Within r2SCAN+rVV10, PtGeSeS$_2$(001) (C2/m) (terminated by S over Ge, from the bulk band edges) is found to have a conduction band minimum below the vacuum level of 4.7 eV.